According to r2SCAN, tetragonal cesium zinc hydride Cs₃ZnH₅ [#140] has a first moment of the normalized cesium partial phonon density of states of 50 cm⁻¹, a first moment of the normalized zinc partial phonon density of states of 119 cm⁻¹ and a first moment of the normalized hydrogen partial phonon density of states of 790 cm⁻¹.
At the r2SCAN level, monoclinic copper mercury indium sulfide Cu₂HgIn₂S₅ [#8] shows a DOS-weighted average phonon frequency ω_av of 179 cm⁻¹, a θ_D (from mean phonon frequency) of 343 K, a widest gap in the phonon density of states of 51 cm⁻¹, a ZPVE of 33.3 meV atom⁻¹ and a specific heat at constant volume at 298 K of 0.321 J g⁻¹ K⁻¹.
At the r2SCAN+rVV10 level, trigonal Ga₂Ca₂O₂Se₃ [#164] shows a DOS-weighted average phonon frequency ω_av of 224 cm⁻¹, a θ_D (from mean phonon frequency) of 429 K, a widest gap in the phonon density of states of 355 cm⁻¹, a ZPVE of 41.6 meV atom⁻¹ and a specific heat at constant volume at 298 K of 0.409 J g⁻¹ K⁻¹.
According to r2SCAN+rVV10, hexagonal magnesium telluride [#176] has a first moment of the normalized magnesium partial phonon density of states of 224 cm⁻¹ and a first moment of the normalized tellurium partial phonon density of states of 88 cm⁻¹.
According to r2SCAN+rVV10, rhombohedral thallium bismuth diselenide [#166] has a first moment of the normalized thallium partial phonon density of states of 44 cm⁻¹, a first moment of the normalized bismuth partial phonon density of states of 69 cm⁻¹ and a first moment of the normalized selenium partial phonon density of states of 113 cm⁻¹.
According to r2SCAN+rVV10, rhombohedral Ba₂PCl [#166] has a first moment of the normalized barium partial phonon density of states of 84 cm⁻¹, a first moment of the normalized phosphorus partial phonon density of states of 196 cm⁻¹ and a first moment of the normalized chlorine partial phonon density of states of 112 cm⁻¹.
At the r2SCAN level, C14 Mg₂Ca shows a first moment of the normalized calcium partial phonon density of states of 130 cm⁻¹ and a first moment of the normalized magnesium partial phonon density of states of 173 cm⁻¹.
At the r2SCAN+rVV10 level, triclinic V₂ZnO₂F₈ [#2] shows a first moment of the normalized zinc partial phonon density of states of 182 cm⁻¹, a first moment of the normalized vanadium partial phonon density of states of 393 cm⁻¹, a first moment of the normalized oxygen partial phonon density of states of 447 cm⁻¹ and a first moment of the normalized fluorine partial phonon density of states of 320 cm⁻¹.
At the r2SCAN+rVV10 level, orthorhombic BaTeS₃ [#62] shows a first moment of the normalized barium partial phonon density of states of 70 cm⁻¹, a first moment of the normalized tellurium partial phonon density of states of 137 cm⁻¹ and a first moment of the normalized sulfur partial phonon density of states of 198 cm⁻¹.
According to r2SCAN, tetragonal tin germanide SnGe₃ [#115] has a DOS-weighted average phonon frequency ω_av of 168 cm⁻¹, a θ_D (from mean phonon frequency) of 322 K, a widest gap in the phonon density of states of 0 cm⁻¹, a ZPVE of 31.2 meV atom⁻¹ and a specific heat at constant volume at 298 K of 0.278 J g⁻¹ K⁻¹.
At the r2SCAN level, SmSF [P4/nmm] shows a first moment of the normalized samarium partial phonon density of states of 125 cm⁻¹, a first moment of the normalized sulfur partial phonon density of states of 250 cm⁻¹ and a first moment of the normalized fluorine partial phonon density of states of 271 cm⁻¹.
At the r2SCAN level, orthorhombic magnesium nickel phosphide MgNi₂P [#62] shows a first moment of the normalized magnesium partial phonon density of states of 241 cm⁻¹, a first moment of the normalized nickel partial phonon density of states of 183 cm⁻¹ and a first moment of the normalized phosphorus partial phonon density of states of 330 cm⁻¹.
At the r2SCAN level, clinopyroxene calcium magnesium disilicate shows a first moment of the normalized calcium partial phonon density of states of 217 cm⁻¹, a first moment of the normalized magnesium partial phonon density of states of 337 cm⁻¹, a first moment of the normalized silicon partial phonon density of states of 588 cm⁻¹ and a first moment of the normalized oxygen partial phonon density of states of 512 cm⁻¹.
According to r2SCAN, monoclinic CuAgGeSe₃ [#9] has a first moment of the normalized silver partial phonon density of states of 74 cm⁻¹, a first moment of the normalized copper partial phonon density of states of 118 cm⁻¹, a first moment of the normalized germanium partial phonon density of states of 181 cm⁻¹ and a first moment of the normalized selenium partial phonon density of states of 148 cm⁻¹.
At the r2SCAN level, cubic Li-Pd-In compound LiPdIn₂ [#225] shows a first moment of the normalized lithium partial phonon density of states of 309 cm⁻¹, a first moment of the normalized palladium partial phonon density of states of 96 cm⁻¹ and a first moment of the normalized indium partial phonon density of states of 105 cm⁻¹.
According to r2SCAN, double perovskite TaInCa₂O₆ has a first moment of the normalized calcium partial phonon density of states of 211 cm⁻¹, a first moment of the normalized indium partial phonon density of states of 183 cm⁻¹, a first moment of the normalized tantalum partial phonon density of states of 180 cm⁻¹ and a first moment of the normalized oxygen partial phonon density of states of 417 cm⁻¹.